Task: estimate the RPBE ΔSCF on r²SCAN+rVV10 geometries result for a surface Si atom (bonded to 4 Ni and Si, and to C of the adsorbate; 0.2 Å above the adsorbate-free surface's top heavy atom; one of 2 alike) beside reacted GaEt3 (split into C2H5Ga (on Ni) and 2 × C2H5 (on Si)) on pristine NiSi(010) in the Pnma setting with b as the smallest lattice parameter (coverage 0.89 per nm²) (remark: its lab check passed, but had no case like this; the thin slab distorts; the surface is metastable, as it has a lower form; other products may be lower).
Answer: core-level Si 2p3/2 binding energy (from the Fermi level, calibrated to one measured line) 99.28 eV and core-level Si 2p3/2 binding-energy shift (relative to the substrate's own line) -0.39 eV

Task: estimate the r²SCAN ΔSCF on r²SCAN+rVV10 geometries result for a Si atom (bonded to 3 C and Cl) of intact adsorbed SiMe3Cl on clean (100)-oriented TiN surface (coverage 0.86 per nm²) (remark: its lab check passed, but had no case like this; at best metastable, as a reacted form is lower; the hole is probably overscreened in this small cell).
Answer: core-level Si 2p3/2 binding energy (from the Fermi level, calibrated to one measured line) 102.70 eV

Task: estimate the HSE06 ΔSCF on r²SCAN+rVV10 geometries result for a surface Si atom (bonded to 3 Si, and to F of the adsorbate; 0.3 Å below the adsorbate-free surface's top heavy atom) beside reacted BF3 (split into BF2 (on Si) and F (on Si)) on bare Si(100) in the p(2×2) buckled-dimer reconstruction (coverage 0.85 per nm²) (remark: its lab check passed, but had no case like this; other products may be lower).
Answer: core-level Si 2p3/2 binding energy (from the vacuum level of the adsorbate-free surface, calibrated to one measured line) 105.62 eV and core-level Si 2p3/2 binding-energy shift (relative to the substrate's own line) 1.32 eV

Q: What does r²SCAN ΔSCF on r²SCAN+rVV10 geometries give for a surface Si atom (bonded to 3 O, and to Al of the adsorbate; 1.7 Å below the adsorbate-free surface's top heavy atom) beside reacted AlCl (turned into AlClHO (with OH from the slab, on O and Si)) on (101) face of alpha-cristobalite SiO<sub>2</sub> carrying 4.9 hydroxyls per square nanometre as single silanols (coverage 0.61 per nm²) (remark: its lab check passed, but had no case like this; other products may be lower)?
A: The core-level Si 2p3/2 binding energy (from the vacuum level of the adsorbate-free surface, calibrated to one measured line) is 107.45 eV, the core-level Si 2p3/2 binding-energy shift (relative to the substrate's own line) is -1.19 eV, the initial-state part of the Si 2p3/2 shift (relative to the substrate's own line) is -0.69 eV and the final-state (screening) part of the Si 2p3/2 shift (relative to the substrate's own line) is -0.50 eV.